Crystal  Symmetry  Case  Theory  Result
Ta₂Se₃  P2₁/m  -0.75% (100) biaxial strain  HISS  DOS within ~0.2 eV of EF 0.253 states/eV per atom; strain energy per atom 1.475 meV/atom; mean in-plane stress σ∥ (positive = tensile) -1.464 GPa
TiMoCo₃Al₃  P-4m2  -  HSE06  DOS within ~0.2 eV of EF 0.328 states/eV per atom
Ag2InBi3  Amm2  -  r2SCAN+rVV10  DOS within ~0.2 eV of EF 0.393 states/eV per atom
cupric oxide  R3m  -  r2SCAN  DOS within ~0.2 eV of EF 1.151 states/eV per atom
Ti₂ZnRh₅  I4/mmm  -  r2SCAN  DOS within ~0.2 eV of EF 0.618 states/eV per atom
D1a WNi₄  -  using the MnNi₄ cell parameters  HSE06  DOS within ~0.2 eV of EF 0.526 states/eV per atom
FeNiF₆  R-3  -  PBEsol+SOC  DOS within ~0.2 eV of EF 0.262 states/eV per atom; maximum spin magnetic moment on a single atom 3.691 μB; maximum absolute local orbital moment 0.119 μB
PtCu2Al  P4/mmm  -  LAK  DOS within ~0.2 eV of EF 0.377 states/eV per atom; ⟨vF⟩ 6.851 10⁵ m/s
Cu₂HgPbS₃Se  Cm  -  LDA  DOS within ~0.2 eV of EF 0.271 states/eV per atom
Ba5In  P4/mmm  -  HSEsol  DOS within ~0.2 eV of EF 1.006 states/eV per atom
TaTiNbMo₅  I4mm  -  HSE06  DOS within ~0.2 eV of EF 0.567 states/eV per atom
Y2Hf2Ni3  R-3m  -  r2SCAN  DOS within ~0.2 eV of EF 0.650 states/eV per atom